Crystal  Functional  Remark  Cahill–Pohl κ_min at 300 K [W/mK]  High-temperature minimum thermal conductivity (Cahill model) [W/mK]  Longitudinal wave velocity [km/s]  Transverse speed of sound [km/s]
a-Zr0.9La0.1O0.995N0.636  r²SCAN+rVV10  a learned potential made the glass  1.0  1.2  5.86  3.01
amorphous 72.6HfO2–27.4Ta2O5 (mol%)  r²SCAN+rVV10  a learned potential made the glass  0.82  0.89  4.27  2.33
amorphous 49.3In2O3–34.3SnO2–16.4ZrO2 (mol%)  r²SCAN+rVV10  a learned potential made the glass  0.92  1.0  5.04  2.57
amorphous 60.8SnO2–17Ga2O3–22.2MgO (mol%)  r²SCAN+rVV10  a learned potential made the glass  1.0  1.2  5.41  2.84
a-C60Si40 (mass density 2.815 g cm⁻³)  r²SCAN+rVV10  a learned potential made the glass  1.7  2.7  10.6  6.71
amorphous 76.5SiO2–23.5La2O3 (mol%)  r²SCAN+rVV10  a learned potential made the glass  0.88  0.98  4.97  2.65
amorphous 54.1HfO2–17.6Al2O3–28.2SiO2 (mol%)  r²SCAN+rVV10  a learned potential made the glass  1.0  1.2  5.28  2.86
a-Ge36Se36Te28  r²SCAN+rVV10  a learned potential made the glass; its conductivities tend to be high  0.28  0.29  2.42  1.35
amorphous Ge21Sb13Te66  r²SCAN+rVV10  a learned potential made the glass; its conductivities tend to be high  0.24  0.24  2.24  1.20
amorphous Si55H37N8 at 1.890 g/cm³  r²SCAN+rVV10  a learned potential made the glass  1.0  1.2  6.15  3.53
amorphous 29Al2O3–45.2SiO2–16.8TiO2–9BaO (mol%)  r²SCAN+rVV10  a learned potential made the glass  1.1  1.2  5.68  3.20
amorphous Sb17Ge15Te47S21  r²SCAN+rVV10  a learned potential made the glass; its conductivities tend to be high  0.25  0.25  2.22  1.21
amorphous 80TeO2–15Li2O–5Nb2O5 (mol%)  r²SCAN+rVV10  a learned potential made the glass  0.62  0.65  3.33  1.92
a-Te33.33O66.67  r²SCAN+rVV10  a learned potential made the glass  0.57  0.59  3.15  1.77
amorphous 76.4Al2O3–6.6Ta2O5–11.3HfO2–5.7La2O3 (mol%)  r²SCAN+rVV10  a learned potential made the glass  1.2  1.5  6.59  3.63
amorphous 43.9Al2O3–44.6MgO–11.5SiO2 (mol%)  r²SCAN+rVV10  a learned potential made the glass  1.4  1.8  7.45  4.13
amorphous Ge28Ga19Se53  r²SCAN+rVV10  a learned potential made the glass; its conductivities tend to be high  0.38  0.39  2.94  1.63
amorphous As13Se56Te31  r²SCAN+rVV10  a learned potential made the glass; its conductivities tend to be high  0.23  0.23  2.05  1.09
amorphous 41.8Ta2O5–25.5SrO–25.5ZrO2–7.1SiO2 (mol%)  r²SCAN+rVV10  a learned potential made the glass  0.76  0.82  4.12  2.24
a-Si33Te49Se18  r²SCAN+rVV10  a learned potential made the glass; its conductivities tend to be high  0.23  0.24  2.17  1.19
amorphous Hf40Ba34La26 oxide  r²SCAN+rVV10  a learned potential made the glass  0.63  0.67  3.93  1.99
a-Si69H31 (mass density 1.891 g cm⁻³)  r²SCAN+rVV10  a learned potential made the glass  0.97  1.1  6.21  3.65
a-As38In12Te50  r²SCAN+rVV10  a learned potential made the glass; its conductivities tend to be high  0.26  0.27  2.36  1.27
amorphous 29.9In2O3–19.4Ga2O3–34.3SnO2–16.4ZnO (mol%)  r²SCAN+rVV10  a learned potential made the glass  0.93  1.0  5.13  2.53
amorphous 78.4HfO2–13.6Lu2O3–8ZrO2 (mol%)  r²SCAN+rVV10  a learned potential made the glass  0.86  0.94  4.55  2.38
amorphous 72.6SiO2–15.3B2O3–12.1Al2O3 (mol%)  r²SCAN+rVV10  a learned potential made the glass; the cells have voids  1.1  1.2  5.81  3.45
amorphous Ge35As30S35  r²SCAN+rVV10  a learned potential made the glass; its conductivities tend to be high  0.44  0.45  3.26  1.81
a-Si0.58Al0.3Zr0.12O1.023N0.551  r²SCAN+rVV10  a learned potential made the glass  1.3  1.7  7.61  4.20
amorphous Sb19Ge12Se41Te28  r²SCAN+rVV10  a learned potential made the glass; its conductivities tend to be high  0.24  0.24  2.15  1.14
amorphous Si69P21Al10 oxide  r²SCAN+rVV10  a learned potential made the glass  1.0  1.2  5.67  3.41
amorphous Si81Al12Y7 oxynitride with 66% N  r²SCAN+rVV10  a learned potential made the glass  1.4  2.0  8.55  4.85
amorphous Zn69W17Ga14 oxide  r²SCAN+rVV10  a learned potential made the glass  0.81  0.88  4.31  2.14